First-principles data

decomposition of adsorbed Ir(CH$_{2}$CCH$_{2}$)(CO)$_{3}$ to adsorbed Ir(CO)$_{3}$ and adsorbed CH$_{2}$CCH$_{2}$ on the Ir(211) surface
functional: optB88-vdW//rev-vdW-DF2
remark: the same calculation in rev-vdW-DF2 missed its lab check
activation energy (E$_{a}$) relative to the adsorbed reactant state: 0.37 eV

polar orthorhombic HfO$_{2}$ whose cation sites are 3.12% La and 3.12% Al, with 1.56% of the O sites vacant to compensate, stress-free, one quasi-random Hf30LaAlO63 cell, uniform polarization reversal with the polar and spacer layers swapping roles
functional: LDA
remark: not checked against measurements
ΔE between final and initial polarization states, E$_{final}$ − E$_{initial}$, with dopants kept on their original sites: 21.2 meV per formula unit
P$_{s}$ along c (ΔP/2): 51.0 μC/cm²

Si(111), with one H on each top Si atom, reaction Si-H* + HfCl4 → Si-HfCl3* + HCl (ligand exchange on a hydrogen-ended surface), 1.15 nm² cell
functional: HSE06-D3(BJ)//r²SCAN+rVV10
remark: not checked against measurements
E$_{a}$ (relative to the adsorbed state): 1.96 eV
transition-state energy relative to the separated reactants: 1.39 eV
reverse activation energy from the adsorbed products: 0.38 eV
overall energy barrier including desorption (largest rise from any state to a later one): 1.96 eV

gas-phase dissociative ionization e⁻ + GeMe3(NHtBu) → GeMe3⁺ + NHtBu + 2 e⁻
functional: B2GP-PLYP-D3(BJ)//ωB97X-D3(BJ)
remark: not checked against measurements
0 K thermochemical limit for the reaction: 9.82 eV

an extra Mo atom in borosilicate glass with four B to 15 Si, charge 0, mean over cells' lowest sites
functional: r2SCAN
remark: the glass is a bond-switching model
Bader partial charge of molybdenum: 1.01 e
net spin magnetization: 4 μB

polar o-phase of HfO$_{2}$ (space group Pca2_1) doped with W at 6.25% of cation sites and charge-balanced by vacancies on 3.12% of cation sites, stress-free, one quasi-random Hf29W2O64 cell, uniform polarization reversal through the tetragonal structure
functional: PBEsol
remark: the same calculation in r2SCAN+rVV10 missed its lab check; the tetragonal structure is distorted; real films switch at far lower fields
E$_{c}$,int from the path's maximum slope, forward direction: 13.7 MV/cm
ideal coercive field from the steepest point of the switching energy profile, backward: 13.3 MV/cm

bare W(110), reaction MoOCl4 → MoOCl3* + Cl* at a full inhibitor layer of aniline (bound by aniline → C6H6N* + ½ H2; 2.0 per nm²), less one molecule per cell,, 1.48 nm² cell, gas at 10 Pa
functional: transition-state theory on rev-vdW-DF2//r²SCAN+rVV10
remark: not checked against measurements; the product can fall back, so it assumes a further step that takes 1 s; with estimated vibrations
log10 of the net turnover frequency in s⁻¹ at 250 °C, neglecting competing reactions: 3.6
log10 of the net turnover frequency in s⁻¹ at 400 °C, neglecting competing reactions: 2.9
log10 of the net turnover frequency in s⁻¹ at 550 °C, neglecting competing reactions: 2.4

Cl interstitial in amorphous In-Ga-Zn-O (In:Ga:Zn = 2:3:1), at a site where it rests at charge -1 as a chloride ion, with Cl bonded to Zn at 2.39 Å, In at 2.92 Å, Fermi level at the conduction band minimum, against ½Cl2
functional: HISS
remark: a learned potential made the glass; not checked against measurements; one site in one model
formation energy in charge state -1: -1.74 eV

unsupported (010) nanosheet comprising 8 cationic layers of m-Hf$_{0.5}$Zr$_{0.5}$O$_{2}$ (P21/c), Hf and Zr in alternate planes, bare
functional: HSE06 on r²SCAN+rVV10 geometries
remark: this method missed its lab check; the k-mesh can miss a band edge
bulk-referenced IP of the surface with the higher vacuum energy: 8.92 eV
bulk-referenced IP of the surface with the lower vacuum energy: 8.88 eV

gas-phase ion-pair formation e⁻ + Zr(MeCp)2Me(OMe) → Zr(MeCp)Me(OMe)⁺ + MeCp⁻ + e⁻
functional: PBE0-D3(BJ)//ωB97X-D3(BJ)
remark: not checked against measurements
0 K thermochemical limit for the reaction: 7.95 eV

amorphous indium zinc oxide with an atomic In:Zn ratio of 1:5, In atom (neighbours O at 2.10, 2.10, 2.11, 2.14 and 2.16 Å; nearest metal Zn at 2.94 Å; 4.99 Å from the defect) at an O vacancy (charge +1; the missing O was bonded to 2 In and 2 Zn; nearest metals In at 2.0 Å, Zn at 2.1 Å, In at 2.5 Å, Zn at 2.6 Å and Zn at 3.4 Å)
functional: HSE06 on r²SCAN geometries
remark: not checked against measurements; a learned potential made the glass; it may ionize in a larger cell; this method's Ga and In couplings were 30 to 70% too small in two measured radicals; the isotropic part lacks core polarization; this form is never the stable one in HSE06
isotropic hyperfine parameter a for In-115: 135 MHz
principal value of A(¹¹⁵In) with the smallest magnitude: 130 MHz
¹¹⁵In hyperfine interaction along the principal axis of second-strongest coupling: 131 MHz
A$_{max}$(¹¹⁵In) (hyperfine principal value of largest magnitude): 145 MHz

Co(cyclo[CCHCHCHCH])(CO)$_{2}$ on Co(0001)
functional: optB88-vdW//rev-vdW-DF2
remark: the same calculation in rev-vdW-DF2 missed its lab check; some starts fell apart, so it may be short-lived
formation energy referenced to solid Co and gas-phase CH$_{4}$, H$_{2}$O and H$_{2}$: 7.62 eV

α-cristobalite SiO$_{2}$ (101) with a trimethylsiloxy grafting density of 2.4 nm⁻² and a surface OH density of 2.4 nm⁻², F atom (bonded to C of the surface; accepting an H bond from O) of reacted XeF2 (split into Xe (with no bond to the surface), F (on Si) and CH3F (with CH3 from the slab, with no bond to the surface)), coverage 0.61 per nm²
functional: PBEsol ΔSCF on r²SCAN+rVV10 geometries
remark: its lab check passed, but had no case like this; one of several forms of this termination; other products may be lower
F 1s XPS peak position on a binding-energy scale zeroed at the adsorbate-free surface's vacuum level and calibrated with one measured line: 691.68 eV

β-ZrF4(-111), reaction Zr* + F* + C2H6(g) → Zr(C2H5)* + HF(g) at a top Zr atom (originally bonded to 6 F), 1.80 nm² cell
functional: ωB97M-V//r²SCAN+rVV10
remark: not checked against measurements
reaction energy ΔE for taking up the ligand: 2.35 eV

the aqueous cleavage of the Si-Ge bond of SiH2(OH)-Ge(SiH3)3 (a cluster model of SiGe) by F⁻, 3 further explicit waters, etchant at 1 mol/L, an alternative to the lowest path found, direct path with no adduct
functional: r²SCAN-D4/SMD//B3LYP-D4
remark: this method missed its lab check; ωB97M-V's barriers for Ge and SiGe are far above those from measured etch rates
maximum Gibbs energy rise from the reactants or any minimum to a later transition state at 25 °C: 76.4 kJ mol⁻¹

SrF2(111), reaction Sr* + 2 F* + H2(g) → Sr vacancy + SrHF(g) + HF(g) at a top Sr atom (originally bonded to 7 F), 1.29 nm² cell
functional: ωB97M-V//r²SCAN+rVV10
remark: r2SCAN+rVV10 missed its lab check on which materials etch
ΔE$_{overall}$ per atom removed: 9.00 eV

beta-Ga2O3 [C2/m], Ni on Ga's site, on the Ga site with 6 O neighbours at a mean 2.00 Å, net spin 0 μB at charge +1 and 1 μB at charge 0
functional: HSE06
remark: such energies were too low in their lab check
vertical PL energy, conduction band electron captured by the defect at q = +1: 2.14 eV
vertical optical transition energy for electron ionization at q = 0: 4.17 eV

fcc Cu(111)/TiN(111)/fcc Cu(111) junction with 7 atomic layers of N-terminated rock-salt TiN, listed from the bottom up, matched at 13:9:13 surface cells, strained by up to 1%, each crystal's close-packed rows turned from the last one's by 14° then 14°, the two leads twinned
functional: r2SCAN
remark: an idealized interface
Q$_{Bader}$/A of the lower Cu: 4.5 e/nm²
electrons lost per unit area by the TiN (Bader analysis, negative if gained): -9.0 e/nm²
areal Bader charge density of the top Cu: 4.5 e/nm²

adlayer of TiCp on Si-terminated TiSi(210) (axes b < c < a), 1.95 nm² cell
functional: optB88-vdW//rev-vdW-DF2
remark: not checked against measurements
average formation energy per adsorbate with respect to solid Ti, CH$_{4}$ gas and H$_{2}$ gas, 3.6 adsorbates/nm²: 4.17 eV

aqueous [PbF2(H2O)], trigonal pyramidal, singlet
functional: ωB97M-V/SMD//B3LYP-D4 with 12 explicit outer waters
total charge on the outer waters from IAO population analysis: -0.05 e

bixbyite diindium trioxide, arsenic on the oxygen site, in its lowest form at each charge
functional: HSE06
remark: not checked against measurements
E$_{f}$(strained) − E$_{f}$(unstrained) for q = +1 at E$_{F}$ = E$_{VBM}$, hydrostatic ΔV/V$_{0}$ = -1.5%: 294 meV
E$_{f}$(strained) − E$_{f}$(unstrained) for q = +1 at E$_{F}$ = E$_{VBM}$, hydrostatic ΔV/V$_{0}$ = +1.5%: -290 meV
ΔE$_{f}$ at -2% biaxial strain in the (001) plane, lowest-energy defect orientation, q = +1, E$_{F}$ = E$_{VBM}$: 54 meV
ΔE$_{f}$ at +2% biaxial strain in the (001) plane, lowest-energy defect orientation, q = +1, E$_{F}$ = E$_{VBM}$: -582 meV
formation energy at -1% strain under [110] uniaxial stress relative to the unstrained crystal, charge state +1, energetically most favourable orientation, Fermi level at the valence band maximum: -27 meV
formation energy at +1% strain under [110] uniaxial stress relative to the unstrained crystal, charge state +1, energetically most favourable orientation, Fermi level at the valence band maximum: -148 meV

elementary step *Al(acac)I2 → *AlI$_{2}$ + *acac on NiAl(110) (Al/Ni-terminated), acac: acetylacetonate
functional: optB88-vdW//rev-vdW-DF2
remark: this method puts whole depositions too far uphill
reaction energy for separately adsorbed reactants and products: 0.17 eV

gaseous GaI2, name: gallium diiodide
functional: ωB97M-V//ωB97X-D3(BJ)
iodine 5p content of the orbital containing the added electron in the relaxed negative ion: 54 %
gallium 4s content of the orbital containing the added electron in the relaxed negative ion: 30 %
gallium 4p content of the orbital containing the added electron in the relaxed negative ion: 13 %
r$_{rms}$ (added-electron orbital, anion at its optimized geometry): 2.5 Å

CH$_{3}$C(C)C(C)CH + O → CH$_{2}$C(C)C(C)CH + OH reaction with all species adsorbed on Ru(10-11)
functional: rev-vdW-DF2
remark: this method missed its lab check; the barrier may be too low, as DFT didn't follow the whole path
barrier height from the separately adsorbed reactants: 1.26 eV

gas-phase dissociative ionization e⁻ + IrCp(C2H4) → Ir(C2H4)⁺ + Cp + 2 e⁻
functional: ωB97M-V//ωB97X-D3(BJ)
remark: not checked against measurements
0 K thermochemical limit for the reaction: 11.29 eV

amorphous phase of In-Ga-Zn-O with 10:1:1 cation stoichiometry, O atom (bonded to 3 In and 1 Ga; 3.84 Å from the defect) at interstitial H (charge -1; as a hydroxyl; nearest metals In at 2.6 Å, In at 2.6 Å, In at 2.6 Å, In at 2.7 Å and In at 3.4 Å)
functional: r2SCAN
remark: such values missed their lab check; a learned potential made the glass; it may ionize in a larger cell; metals trap two of the electrons, and in HSE06 such forms are almost never as stable as charge +1
electric quadrupole coupling constant C_Q of the O-17 nucleus: 2.39 MHz
EFG asymmetry parameter η: 0.87

gas-phase reaction SiH2(CH3)2 → Si(CH3)2 + H2
functional: transition-state theory on ωB97M(2)//PBE0-D3(BJ) with Lindemann falloff
remark: the same calculation in ωB97M-V missed its lab check on main-group rates
log10(k/s⁻¹) at 300 °C and 100 Pa N$_{2}$: -12.3

H-terminated Si(001)-(2×1), reaction Si3H8(g) + H* → Si2H5* + SiH4(g) (exchange with a surface group; the molecule's Si atom gives one of its own H atoms to the leaving group, and takes the surface's) at a surface Ge atom next to Si, 2.36 nm² cell
functional: transition-state theory on ωB97M-V//r²SCAN+rVV10
remark: not checked against measurements
base-10 logarithm of the per-site rate (s⁻¹, per free site) of barrier crossing from the gas at 1 Torr and 400 °C: -8.3
base-10 logarithm of the per-site rate (s⁻¹, per free site) of barrier crossing from the gas at 1 Torr and 600 °C: -6.0
base-10 logarithm of the per-site rate (s⁻¹, per free site) of barrier crossing from the gas at 1 Torr and 800 °C: -4.5
base-10 logarithm of the per-site rate (s⁻¹, per free site) of barrier crossing from the gas at 1 Torr and 1000 °C: -3.5
log k (base 10, s⁻¹) referenced to the adsorbed state, T = 400 °C: -0.5
log k (base 10, s⁻¹) referenced to the adsorbed state, T = 600 °C: 2.6

amorphous InGaZnO4 of low density (5.24 g/cm³), O atom (bonded to 2 In and 2 Zn; 2.97 Å from the defect) at an O vacancy holding one H (charge +1; as H on metal; the missing O was bonded to 2 In and 1 Ga; nearest metals In at 2.0 Å, Ga at 2.0 Å, In at 2.1 Å, Ga at 3.0 Å and In at 3.5 Å)
functional: HSE06 on r²SCAN geometries
remark: such values missed their lab check; a learned potential made the glass
electric quadrupole coupling constant C_Q of the O-17 nucleus: 3.03 MHz

the aqueous cleavage of the Si-O bond of Si(OH)3-OSi(OH)3 (a cluster model of SiO2) by water (helped by HF), 3 further explicit waters, etchant at 1 mol/L, associative path
functional: ωB97M-V/SMD//B3LYP-D4
remark: this method missed its lab check
gas-phase electronic contribution to the activation free energy at 25 °C: 8.2 kJ mol⁻¹
implicit solvation term in ΔG‡ (25 °C): 9.6 kJ mol⁻¹
zero-point component ΔE$_{ZPE}$ of the Gibbs activation energy at 25 °C: 5.6 kJ mol⁻¹
ΔH‡_thermal (25 °C, excl. ZPE): -9.9 kJ mol⁻¹
−TΔ‡S (25 °C): 77.0 kJ mol⁻¹

gas-phase reaction Si(OMe)3(acac) → Si(OMe)3 + acac, acac: acetylacetonato
functional: r²SCAN-D4//PBE0-D3(BJ)
remark: not checked against measurements
ΔH$_{diss}$(298 K) of the bond: 411.8 kJ mol⁻¹

an O vacancy near the interface of amorphous Al2O3 on amorphous InGaZn4O7, 0.2 Å into the amorphous Al2O3 from interface 1, total charge +1, reaction: H in the O vacancy → the vacancy + H on a nearby anion
functional: HSE06 + transition-state theory with a kT/h prefactor
remark: one path at one site in one model; may include a change elsewhere in the stack; not checked against measurements
log10(k$_{f}$/s⁻¹) with zero-point energy correction at 125 °C: -2.6
log10(k$_{f}$/s⁻¹) with zero-point energy correction at 400 °C: 4.0
log10 of the reverse-reaction rate per second with zero-point vibrational energy correction, 125 °C: -1.1
log10 of the reverse-reaction rate per second with zero-point vibrational energy correction, 400 °C: 4.9